Computed values

Formula; System; Method; Remark; Absolute IR intensity A per cell (E-field perpendicular to the surface) [km/mol]
α-cristobalite SiO2(101) with a single-silanol density of 4.9 nm⁻²; band of the Si-O stretch of OH bonded to Hf and Si (one mode per cell) at the reacting site before the step O-HfCl3* + HCOOH → O-HfCl2(O2CH)* + HCl (earlier: HfCl4 binds at O-H and loses Cl as HCl), computational cell 1.6 nm² in area; GGA-PBEsol; "not checked against measurements; less sure, as it couples to atoms that were held"; 27